Hole transport in YSbF8 [P21/m] was studied in r²SCAN + spin-orbit coupling (remark: The holes are so heavy that they may hop rather than move in bands, which the calculation assumes), where its Seebeck coefficient S at T = 300 K and doping concentration 1e+18 cm⁻³ equals 792 uV/K, its Seebeck coefficient S at T = 300 K and doping concentration 1e+19 cm⁻³ equals 594 uV/K, its Seebeck coefficient S at T = 300 K and doping concentration 1e+20 cm⁻³ equals 395 uV/K and its Seebeck coefficient S at T = 300 K and doping concentration 1e+21 cm⁻³ equals 197 uV/K.

Hole transport in CaAg2S2 [P-3m1] was studied in r²SCAN + spin-orbit coupling, where its Seebeck coefficient S at T = 300 K and doping concentration 1e+18 cm⁻³ equals 625 uV/K, its Seebeck coefficient S at T = 300 K and doping concentration 1e+19 cm⁻³ equals 427 uV/K, its Seebeck coefficient S at T = 300 K and doping concentration 1e+20 cm⁻³ equals 234 uV/K and its Seebeck coefficient S at T = 300 K and doping concentration 1e+21 cm⁻³ equals 80 uV/K.